Calculated properties

Q: What does PET-OMat-S (machine-learned potential) give for CsWSO6 (P312, No. 149)?
A: The bulk modulus is 63 GPa.

Q: What does HSE06 hybrid DFT give for CoPt3Al12 (P4/mmm, No. 123) (ε_biax = -2.25% in the (001) plane, all other strains zero)?
A: The calculated band gap is 0.0 eV.

Q: What does PBEsol+DMFT give for La2PdZnSb2O2 (P-4m2) (on the lattice of La2PdZnAs2O2)?
A: The calculated band gap is 0.0 eV.

Task: estimate the GGA-PBEsol result for ordered FrNa0.5Li0.5Se (P-4m2, No. 115) (-1.5% axial strain in the [100] direction).
Answer: median energy of the optical transitions 5.191 eV, energy relative to the unstrained cell 0.616 meV/atom and uniaxial stress, positive in tension -0.402 GPa

Q: What does HSE06 hybrid DFT give for ordered Ge0.5Sn0.5S0.5Te0.5 (R3m, No. 160) (+3.6% shear, axes [11-20] and [0001])?
A: The calculated band gap is 0.5 eV.

Task: estimate the N12 result for ZnSc2GeN4 (I-42m, No. 121).
Answer: lowest optical phonon at the zone centre (negative if imaginary) 168.2 cm⁻¹

Task: estimate the HSE06 hybrid DFT result for Cd4MgS4Te (Imm2).
Answer: calculated smallest direct gap 1.703 eV

Task: estimate the N12 result for Rb3FeH6 (Fm-3m, No. 225).
Answer: Poisson's ratio (Hill average) 0.318, longitudinal speed of sound in a polycrystal 3.241 km/s, transverse speed of sound in a polycrystal 1.673 km/s and elastic Debye temperature 222.6 K

Task: estimate the GGA-PBEsol result for RbKS (Pnma).
Answer: bulk modulus 20 GPa

Q: What does PET-OMat-S (machine-learned potential) give for USi3 (Pm-3m, No. 221) (under biaxial strain of +0.5% in the (001) plane)?
A: The lowest optical phonon at the zone centre (negative if imaginary) is 149.7 cm⁻¹.

Task: estimate the DFT-LDA result for NbMnRuGa (F-43m, No. 216) (under biaxial strain of -1.5% in the (001) plane).
Answer: density of states within about 0.2 eV of the Fermi level 0.932 states/eV per atom, mean Fermi velocity 2.310 10⁵ m/s, spin polarisation near the Fermi level -57.51 %, largest spin moment on one atom 0.698 μB, magnetocrystalline anisotropy (positive for an easy axis) 0.001 meV/atom and magnetocrystalline anisotropy per volume (positive for an easy axis) 0.010 MJ/m³

Q: What does PBEsol0 give for C3Cl3BrN2S3 (P2_1/m, No. 11)?
A: The calculated band gap is 3.4 eV.